DFT results

a-Si:H with 10 at.% H (H12Si108 model), reaction Si-H + CH3OH → Si-OCH3 + H2 of one molecule with one Si-H bond, scissile Si–H bond of 1.5 Å, picked for low TS energy, attacked Si bound to H at 1.50 Å and Si at 2.35, 2.45, 2.49 Å, leaving H bound to 1 Si
functional: r2SCAN on r2SCAN+rVV10 geometries
remark: barely checked against measurements; a learned potential made the glass; other bonds change too; some cells of the glass have a lower form; probably about 0.2 eV too low, to judge by coupled cluster on molecules; counted from a lower form of the glass
reaction barrier measured from the free molecule and the empty glass: 1.62 eV

amorphous In-Ga-O with In:Ga = 3:1, O atom (bonded to 2 In and 1 Ga; to 2 In and 2 Ga without the defect; 2.32 Å from the defect) at an O vacancy (charge +2; the missing O was bonded to 2 In and 2 Ga; nearest metals Ga at 2.2 Å, Ga at 2.3 Å, In at 2.3 Å, In at 2.4 Å and Ga at 3.6 Å)
functional: r²SCAN
remark: not checked against measurements; a learned potential made the glass; without the cell's charged background, about 0.2 eV higher per unit of positive charge; with the core hole its sign may differ
initial-state contribution to the O 1s binding energy shift from the average over O atoms in the defect-free film: 0.00 eV
initial-state ΔBE(O 1s) vs. the same atom without the defect: 0.18 eV

cubic zinc-blende ZnO with 25% of the cations substituted by Mn, zero external stress, random alloy modelled by one Zn36Mn12O48 SQS
functional: r2SCAN+rVV10
remark: an electronic state is unsure
mean Bader charge on Zn atoms: 1.27 e
mean Bader charge on Mn atoms: 1.43 e
mean Bader charge on O atoms: -1.31 e

gas-phase ion-pair formation e⁻ + SiI(NMe2)3 → SiI(NMe2)2⁻ + NMe2⁺ (rearranged) + e⁻
functional: B2GP-PLYP-D3(BJ)//ωB97X-D3(BJ)
remark: not checked against measurements
reaction threshold energy from thermochemistry at 0 K: 7.91 eV

α-quartz SiO2(0001), 9.7 geminal silanols/nm², after 6.3 OH/nm² were exchanged for Cl, surface unit cell of 1.44 nm²
functional: r2SCAN+rVV10
remark: a rebuilt layer, which a real surface needn't reach
N_broken (back bonds, per cell): 1

HfZrO4 [#4], lithium interstitial, alloy with ordered site occupancies
functional: HSE06
remark: the carriers may be the host's own; a lower state may be missing; a further charge may be stable; this method missed its lab check
q_max (stable charge states): 1 e
q_min (lowest stable charge state): 0.00 e

InGaZnO4 [#10], nitrogen atom occupying an oxygen lattice site adjacent to a nitrogen atom occupying an oxygen lattice site, Ga and Zn ordered in rows, charge -1, spin 1/2, on the O site with 2 Ga and 2 Zn at a mean 2.03 Å and the O site with 2 Ga and 2 Zn at a mean 2.03 Å, about C1 symmetry, nucleus: O with 1 Ga at 1.84 Å and 2 Zn at 1.92 to 2.02 Å, 2.83 Å from the atom with the most spin
functional: r2SCAN on HSE06 geometries
remark: the sign means little, as η is near 1
¹⁷O CQ: 3.79 MHz

hydroxylated rutile-phase SnO2(110) bearing 4.7 terminal and 4.7 bridging OH groups per nm², reaction O-InMe(dmp)* + H2O → O-In(OH)(dmp)* + CH4 (co-reactant's ligand exchange; following O-H* + InMe2(dmp) → O-InMe(dmp)* + CH4; the grafted In is bonded to two OH of the surface; dmp = 3-dimethylaminopropyl), surface cell area 1.29 nm²
functional: rev-vdW-DF2//r2SCAN+rVV10
remark: r2SCAN+rVV10 missed its lab check on barriers; a higher saddle may lie on the way; a lower path may exist; sensitive to the slab's thickness
ΔE‡ (from the adsorbed state): 1.56 eV
TS energy vs. separated reactants: 0.87 eV
reverse activation barrier measured from the adsorbed final state: 1.91 eV

amorphous In-Ga oxide (In:Ga = 1:2), O atom (neighbours Ga at 1.86 Å (which has 4 O), In at 2.02 Å (4 O), In at 2.34 Å (5 O); 1.7 Å from the defect) at an O vacancy (charge +2; the missing O was bonded to 2 In and 1 Ga; nearest metals In at 1.6 Å, Ga at 2.6 Å, In at 2.6 Å, Ga at 3.1 Å and Ga at 3.6 Å)
functional: LAK ΔSCF on r2SCAN geometries
remark: not checked against measurements; a learned potential made the glass; includes a lasting rearrangement of the glass; without the cell's charged background, about 0.2 eV higher per unit of positive charge
O 1s XPS binding energy shift vs. the mean over O atoms in the defect-free film: 0.18 eV

TiSi2 [Fddd], free-standing 1.28 nm diameter [001] nanowire, with a the shortest axis and c the longest, 78 atoms per repeat, as Ti26Si52
functional: r²SCAN
remark: not checked against measurements; partly reconstructed from the ideal cut; magnetic here, unlike the bulk, perhaps spuriously
E − E_bulk per atom at 0 K: 0.542 eV/atom
(E − E_bulk)/A at 0 K (A the nominal surface area): 1.98 J/m²

HfO2 [#29], silicon atom occupying a hafnium lattice site adjacent to the oxygen vacancy, defect charge 0, O site with CN = 3, C1 point symmetry
functional: RPBE at r2SCAN's lattice
mean separation of the defect's silicon atom from 2 neighbouring oxygen atoms: 1.781 Å

Au [Fm-3m], free-standing 5 nm thick (111) film, 21 atomic layers, 300 K, current along [1-21]
functional: PBEsol + non-self-consistent spin-orbit coupling on rescaled r2SCAN geometries
remark: not checked against measurements
ballistic-limit G/W: 53.8 G₀/nm
Sharvin conductance per unit area: 0.842 ×10¹⁵ S/m²
(G_bal/A)/(G_bal/A)_bulk: 0.953
conductivity relative to bulk at the same constant relaxation time: 0.937

monoclinic ZrO2, carbon atom occupying an oxygen lattice site adjacent to a lanthanum atom occupying a zirconium lattice site, charge -1, on the O site with 4 Zr at 2.15 to 2.27 Å, atom: O with 2 Zr at 1.99 to 2.10 Å and 1 La at 2.32 Å, 2.3 Å from the defect
functional: r²SCAN
ground-state Bader charge of O: -1.29 e
Δq_Bader(O) relative to the pristine bulk: 0.01 e

c-Si, arsenic substitutional adjacent to a selenium substitutional, charge 0, spin 1/2, about C3v symmetry, nucleus: Si with 3 Si at 2.33 to 2.34 Å and 1 Se at 2.41 Å, with the most spin, mean of 3 alike
functional: PBEsol on HSE06 geometries
remark: probably depends on the cell's size
net spin within the atom's Voronoi cell: 0.083 electrons

tetragonal HfO2:Al,Nb (P42/nmc, 6.25% Al and 6.25% Nb relative to all cations), lattice-matched to the polar phase's (001) plane under 0% biaxial strain, own minimum-energy orientation, cation disorder from a single Hf28Al2Nb2O64 SQS
functional: r2SCAN+rVV10
remark: the tetragonal cell is distorted, and is tetragonal only on average
average in-plane stress (positive = tensile, negative = compressive): -1.6 GPa

reaction Ir(Me-amd)(CO)2* → Ir(Me-amd)(CO)* + CO* on Ir(111) precovered with 5.6 NH per nm², 1.61 nm² cell, Me-amd: N,N'-dimethylacetamidinate
functional: RPBE//rev-vdW-DF2
remark: the layer has a lower arrangement that the search missed; the saddle has no imaginary mode on a rigid slab; the layer rearranges into a higher form than its reference, and a lower one may exist; the search may have missed a lower arrangement of the layer
apparent activation energy relative to the gas-phase reactant: 1.02 eV
ΔETS relative to the clean surface (gas-phase reference for both): 1.66 eV

amorphous Ga-Zn-O with Ga:Zn = 2:1, O atom (bonded to 2 Ga and 2 Zn; 2.73 Å from the defect) at an O vacancy holding one H (charge +1; as H on metal; the missing O was bonded to 2 Ga and 1 Zn; nearest metals Ga at 1.6 Å, Zn at 1.9 Å, Ga at 2.1 Å, Zn at 3.4 Å and Zn at 3.7 Å)
functional: r²SCAN
remark: such values missed their lab check; a learned potential made the glass
¹⁷O NMR quadrupolar coupling parameter C_Q: 5.56 MHz
asymmetry ηQ of the quadrupole coupling tensor: 0.53

AlCl_ads → Al_ads + Cl_ads on the (100) surface of rhodium
functional: rev-vdW-DF2
remark: this method puts whole depositions too far uphill
energy change of the surface reaction, each species adsorbed on its own: 0.07 eV

the aqueous cleavage of the Sn-O bond of Sn(OH)3-OSn(OH)2CH3 (a cluster model of a tin-oxo resist) by HF2⁻, 3 further explicit waters, etchant at 1 mol/L, a path on which the metal first binds the new group
functional: ωB97M-V/SMD//B3LYP-D4
remark: this method missed its lab check; the change with temperature is unreliable; the metal has fewer neighbors than in many solids, so may react far more easily than its film; the metal may hold too few waters; ωB97M-V's barriers on metals are below measured ones; forms with a further bridge, which can be much lower, were left out
largest free energy barrier at 80 °C measured from the reactants or any preceding minimum: 43.8 kJ/mol
log10(k_Eyring/s⁻¹) per bond at 80 °C with 1 mol/L etchant: 6.4

amorphous Ga-Zn-O with Ga:Zn = 5:1, Ga atom (bonded to 4 O at 1.83 to 1.86 Å) (the higher in coupling of 2 such), defect-free quenched configuration #6
functional: r2SCAN with semicore states
remark: such values missed their lab check; a learned potential made the glass
NQCC C_Q for Ga-71: 12.5 MHz

(0001) face of hexagonal La2O3, initially bare, after each of 1.7 O per nm² is replaced by 2 Br, removal of one surface atom as LaBr3(g), surface unit cell of 1.20 nm²
functional: HSE06//r2SCAN+rVV10
remark: not checked against measurements; an upper bound
energy cost of removal at the easiest site found, with any ligands abstracted from the surface: 5.22 eV

beta-SiC, carbon self-interstitial, 3C polytype, charge +2, D2d symmetry, local vibrational mode: the highest of 2, mainly a stretch of C-C
functional: HSE06 at r2SCAN's lattice
mode frequency (harmonic): 1802 cm-1

formation of MoH(OH)I4 from MoI4 and H2O by gas-phase oxidative addition
functional: ωB97M-V//ωB97X-D3(BJ)
remark: this method missed its lab check on transition metals' reaction enthalpies
ΔH_rxn at 298 K: 122.7 kJ/mol
molar Gibbs energy change on reaction at 100 °C and a pressure of 1 bar: 176.8 kJ/mol
molar Gibbs energy change on reaction at 200 °C and a pressure of 1 bar: 190.9 kJ/mol
molar Gibbs energy change on reaction at 300 °C and a pressure of 1 bar: 204.7 kJ/mol
molar Gibbs energy change on reaction at 400 °C and a pressure of 1 bar: 218.4 kJ/mol

2H-MoS2 (space group P63/mmc) with Ti replacing 2% of the Mo atoms (3.7×10²⁰ cm⁻³), neutral dopants periodically arranged in the layered bulk, cell fixed to the undoped r2SCAN+rVV10 one, spin-orbit interaction omitted
functional: TASK on r2SCAN+rVV10 geometries
remark: not checked against measurements; its carriers just fill a band of the ordered array, and might be free in a random alloy
valence band edge shift due to doping (lowest split component): -0.425 eV
spectral weight of the lowest sublevel of the split valence band edge: 14 %
ΔE on doping of the 2nd-lowest split VBM level: 0.112 eV
share of the valence-band-edge spectral weight in the second-lowest split level: 85 %

gaseous Sc(NMe2)2(OH)⁻, doublet, anion of: bis(dimethylamido)(hydroxo)scandium
functional: ωB97X-D3(BJ)
Hirshfeld charge of the scandium atom: 0.13 e
sum of Hirshfeld atomic charges within each NMe2 ligand: -0.38 e
OH group charge (Hirshfeld): -0.35 e
Hirshfeld atomic spin population of scandium: 0.87
ρ_spin(Hirshfeld) per NMe₂ ligand: 0.05
spin population (Hirshfeld) of the hydroxido ligand: 0.02

aqueous [Ba(NH3)(OH)(H2O)5]⁺ ion, capped-octahedral structure, singlet spin state
functional: B3LYP-D4/C-PCM with 12 explicit outer waters
hydrogen-bond number NHB (donor: solute, acceptor: outer waters): 10
no. of H-bonds accepted from outer H₂O: 4

elementary step SiHOC(CF3)(CHC(CF3)(O))* → SiOC(CF3)(CHC(CF3)(O))* + H* over the Cu(111) slab
functional: rev-vdW-DF2
remark: this method missed its lab check; a lower path, on which other bonds change too, may exist
forward activation barrier from the adsorbed reactant: 0.66 eV

RhAl(001)/PbZr0.5Ti0.5O3(001)/RhAl(001) capacitor (P4mm film, Rh-terminated electrodes) under short-circuit boundary conditions, 16 cation planes thick, ending in (Zr,Ti)O2 below and PbO above, ordered alloy, CsCl-type RhAl strained to fit the film, abrupt single-domain model, polarized away from the top interface, at the interface that the polarization points toward
functional: r2SCAN+rVV10
remark: not checked against measurements; the electrode is strained by up to 5.2%
interfacial separation (outermost film cations to first electrode plane): 1.90 Å
rumpling of the electrode's first atomic plane: 0.01 Å
Bader charge summed over the near half of the electrode, per interface area: -1.03 e/nm²
mean O Bader charge (outermost O sites of the film): -1.23 e
maximum height of the film's O atoms above its outermost cation plane: -0.30 Å

In-Ga-Zn oxide (amorphous, 1:3:2 metal atomic ratio), Ga atom (with a share of the trapped electrons; neighbours O at 1.85, 2.01 and 2.08 Å; nearest metal Zn at 2.57 Å; 1.59 Å from the defect) at an O vacancy with one H 2.1 Å away (charge -1; as H on metal; the missing O was bonded to 1 In, 1 Ga and 1 Zn; the metals nearest to the vacant site are Zn at 1.5 Å, Ga at 1.6 Å, In at 2.4 Å, Ga at 3.1 Å and Zn at 3.3 Å)
functional: LAK ΔSCF on r2SCAN geometries
remark: not checked against measurements; a learned potential made the glass; the structure isn't a minimum in HSE06; metals trap two of the electrons, and in HSE06 such forms are almost never as stable as charge +1; without the cell's charged background, about 0.2 eV higher per unit of positive charge
Ga 2p XPS binding energy shift vs. the mean over Ga atoms in the defect-free film: -0.49 eV

the gas-phase oxidative addition CoH(PF3)3 + H2 → CoH3(PF3)3
functional: ωB97X-D3(BJ)
ΔrS(298 K, 1 bar): -138.3 J/(mol K)
ΔZPE of reaction: 17.0 kJ/mol

zinc-blende GaAs, selenium atom occupying an arsenic lattice site, ground-state configuration in each charge state
functional: HSE06
variation in defect formation energy with Fermi level at the top of the valence band, charge state +1, isotropic volume change of -1.5%: 28 meV
variation in defect formation energy with Fermi level at the top of the valence band, charge state +1, isotropic volume change of +1.5%: -27 meV
formation enthalpy change of the defect in charge state +1 with -2% equibiaxial strain in the (001) plane, Fermi energy at the valence-band edge: 119 meV
formation enthalpy change of the defect in charge state +1 with +2% equibiaxial strain in the (001) plane, Fermi energy at the valence-band edge: 93 meV
change in defect formation energy at -1% strain under uniaxial stress along [110], charge state +1, Fermi level at the VBM: 69 meV
change in defect formation energy at +1% strain under uniaxial stress along [110], charge state +1, Fermi level at the VBM: 24 meV

zircon-type HfSiO4, antisite silicon on the hafnium sublattice adjacent to the oxygen vacancy, charge +1, spin 1/2, about Cs symmetry, nucleus: Si with 5 O at 1.69 to 1.98 Å and 1 Si at 2.54 Å, part of the defect, 4.28 Å from the atom with the most spin
functional: HSE06
remark: this charge is never the stable one; the isotropic part lacks core polarization
smallest-magnitude principal value of the ²⁹Si hyperfine tensor: 0.22 MHz
²⁹Si A-tensor principal component of second-largest magnitude: 0.39 MHz
²⁹Si principal hyperfine coupling constant of largest magnitude: -0.90 MHz